* OH-terminated α-cristobalite SiO₂(101) with 4.9 single Si-OH groups per nm², band of the Ru-C stretch of CH bonded to two C and Ru (one mode per cell) at the reacting site before the step O-Ru(C5H5)* + H2O + H2O → O-Ru(OH)* + CpH + H2O (earlier: RuCp2 binds at O-H and loses Cp as CpH), 1.6 nm² cell: r2SCAN+rVV10 (remark: not checked against measurements; less sure, as it couples to atoms that were held) IR band intensity per simulation cell (electric field along the surface normal) 0.0 km/mol